{"compound": "ordered Al₀.₂₅Ga₀.₇₅O", "space_group": "C2", "method": "EV93", "mean electronic relative permittivity": 4.329, "long-wavelength refractive index (mean over directions)": 2.081}
{"compound": "Ti2N2O", "space_group": "Cmc21", "method": "AM05", "mean electronic relative permittivity": 6.053, "long-wavelength refractive index (mean over directions)": 2.460}
{"compound": "F₃Li₂NaO₃W", "space_group": "R3", "method": "DFT-PBEsol", "mean electronic relative permittivity": 2.739, "long-wavelength refractive index (mean over directions)": 1.655, "birefringence (extraordinary less ordinary index)": -0.116}
{"compound": "ZnCd3S4", "space_group": "P-43m", "method": "DFT-PBEsol", "remark": "doubtful", "mean electronic relative permittivity": 6.359, "long-wavelength refractive index (mean over directions)": 2.522}
{"compound": "vacancy-ordered double perovskite cesium hafnium chloride", "method": "DFT-PBEsol", "mean electronic relative permittivity": 2.994, "long-wavelength refractive index (mean over directions)": 1.730, "birefringence (extraordinary less ordinary index)": 0.000}
{"compound": "Na2LiAu3C6", "space_group": "R32", "method": "DFT-r2SCAN", "mean electronic relative permittivity": 4.349, "long-wavelength refractive index (mean over directions)": 2.086}
{"compound": "Be2Mg2Se3Te", "space_group": "R3m", "method": "N12", "remark": "doubtful", "mean electronic relative permittivity": 5.841, "long-wavelength refractive index (mean over directions)": 2.417}
{"compound": "Li₂PbS₂Se₂Sn", "space_group": "C2", "method": "DFT-PBEsol", "mean electronic relative permittivity": 8.675, "long-wavelength refractive index (mean over directions)": 2.945}